1. Ta2Si (I4/mcm): PET-OMAD-S (machine-learned potential) volume 16 Å³ per atom
2. ZrSSe (P3m1, No. 156), 2D slab, 1 layer: PBE+D3(BJ) cleavage energy 0.4 J/m²
3. γ-InSe, 2D slab, 1 layer: PBE0@PBE calculated smallest direct gap 3.082 eV [measured: bulk InSe (rhombohedral, R3m): smallest direct gap = 1.35 eV]
4. ilmenite-type LiNbO3 (R-3), (10-11) surface, 4.3 Å film: DFT-PBE calculated smallest direct gap 3.318 eV [measured: bulk LiNbO3 (R3c): smallest direct gap = 4.3 eV (single crystal, 298 K, direct transition)]
5. In6Te3Se2S (Cm, No. 8): PBE+D3(BJ) lattice constant a 7.187 Å, lattice constant b 12.45 Å, lattice constant c 8.749 Å, density 5.565 g/cm³, mean distance to the nearest neighbour 2.709 Å, β of the conventional cell 105.8 °
6. MgZn3O4 (Pmm2), N substituting for O (next to 1 Mg and 3 Zn), 1 in 16: DFT-PBE net spin moment of the cell 0.999 μB, largest spin moment on one atom 0.405 μB
7. MgHfZrO5 (Amm2, No. 38): DFT-PBEsol mean electron effective mass 1.87 electron masses
8. Eu2AgCuP2 (P-6m2), neutral Cu vacancy, 24-atom cell: DFT-PBEsol density of states within about 0.4 eV of the Fermi level 1.124 states/eV per atom, spin polarisation near the Fermi level 86.04 %, net spin moment of the cell 55.12 μB, largest spin moment on one atom 6.532 μB
9. Nb, (110) film, about 12 Å thick, with Fe for the outermost Nb: DFT-PBE work function 4.0 eV
10. La3YO6 (11-20) (P3m1, No. 156), 3.8 Å film: DFT-PBE ionization potential 4.1 eV
11. tetragonal Mn2As (P4/nmm), (001) surface, 12.6 Å film: DFT-PBE net magnetic moment 1.7 μB per atom
12. WVS4 (P-6m2, No. 187), Fe-on-W substitution, 1 in 4: vdW-DF-cx density of states within about 0.4 eV of the Fermi level 0.515 states/eV per atom, spin polarisation near the Fermi level 13.29 %, net spin moment of the cell 2.575 μB, largest spin moment on one atom 1.245 μB
13. IrO2 (P42/mnm): DFT-PBEsol density of states within about 0.2 eV of the Fermi level 0.477 states/eV per atom
14. CaMn2P2 (11-20) (P-3m1, No. 164), 5.6 Å film: DFT-PBEsol density of states within about 0.2 eV of the Fermi level 0.601 states/eV per atom, spin polarisation near the Fermi level -19.62 %, largest spin moment on one atom 2.599 μB
15. NaInSe2 (R-3m), (11-20) surface, 7.9 Å film: HSE06@PBE calculated smallest direct gap 2.646 eV
16. t-LaNbO4 (001), 5.9 Å film: DFT-PBE electron affinity 2.6 eV